DFT results

Within HSE06, KAlSiO4 (I-4) (-1.5% biaxial strain in the (001) plane, other dimensions held) is found to have a strong-absorption onset (α = 10 μm⁻¹) of 8.562 eV, a reflectance at 589 nm of 3.742 %, a refractive index n (λ = 589 nm) of 1.480, an extinction coefficient at 589 nm of 0.000, a refractive index n (λ = 193 nm) of 1.585 and an extinction coefficient at 193 nm of 0.000. Experiment gives unstrained KAlSiO4 (amorphous) a refractive index of 1.508 (at 589 nm).
Ca2AgCuAs2 (P-6m2) was studied in r2SCAN, where its cell volume per atom equals 21.3 Å^3/atom.
Within PBEsol, Zr5In2Sn (I4/mmm) is found to have a mean density of states in a window of roughly ±0.2 eV centred on EF of 0.872 states/eV per atom.
Within WC, Nb2Co2SiGe (P-4m2, No. 115) is found to have a calculated lowest direct bandgap of 1.235 eV.
Within r2SCAN, Li2SiWO6 (R-3) (R-3 order with 100% unlike pairs) is found to have a cell volume per atom of 9.8 Å^3/atom.
Within r2SCAN, cotunnite hafnium(IV) oxide (Pnma, No. 62) (biaxially strained by -3% in the (001) plane) is found to have a conduction-band effective mass of 0.87 mₑ.
Within r2SCAN+D3(BJ), TaNb5C3Te6 (Cm, No. 8) is found to have a mean density of states in a window of roughly ±0.4 eV centred on EF of 0.293 states/eV per atom, a Voigt–Reuss–Hill shear modulus of 30.93 GPa, a Young's modulus E in the Hill approximation of 79.17 GPa and a ν (Hill average) of 0.280.
Within PBEsol, silver gallium ditelluride (I-42d, No. 122) (+1% uniaxial deformation along [110], cell otherwise fixed) is found to have an E_strained − E_unstrained of 0.661 meV per atom and an applied uniaxial stress (σ > 0 for tension) of 0.773 GPa.
Within HISS, graphite (carbon) (P63/mmc, No. 194) (under uniaxial strain of -0.75% in the [1-100] direction) is found to have a calculated energy gap of 0.00 eV. In the lab, unstrained C (graphite, P63/mmc) shows a band gap of 0.0 eV (0 K).
Within PET-OMat-S (machine-learned potential), LuZrN2 (P4/mmm, No. 123) is found to have a bulk modulus of 207 GPa.
P8SeS5 (C2/m, No. 12) was studied in rev-vdW-DF2, where its mean density of states in a window of roughly ±0.4 eV centred on EF equals 0.152 states/eV per atom.
Sn4TiSe8Te2 (P3m1) was studied in r2SCAN+rVV10, where its cell volume per atom equals 26.8 Å^3/atom.